Calculated properties

compound; symmetry; system; method; true shear stress (at 1.4% shear strain) [GPa]; true shear stress (at 3.5% shear strain) [GPa]; true shear stress (at 7% shear strain) [GPa]; true shear stress (at 10.5% shear strain) [GPa]; true shear stress (at 14% shear strain) [GPa]; true shear stress (at 17.5% shear strain) [GPa]
AlN (aluminum nitride); P63mc, no. 186; ordered alloy formed by replacing 1 out of every 8 Al atoms with C, wurtzite structure, neutral Al7CN8 cell of symmetry P3m1, in shear on (10-10) along [-12-10], other stresses relaxed; DFT-PBEsol; 1.52; 3.79; 7.43; 10.8; 13.6; 15.6
Si; Fd-3m; ordered alloy with Se on 1 of 16 Si sites, neutral Si15Se cell of symmetry F-43m, in shear on (111) along [11-2], other stresses relaxed; DFT-PBEsol; 0.45; 1.03; 1.70; 2.26; 2.94; 3.52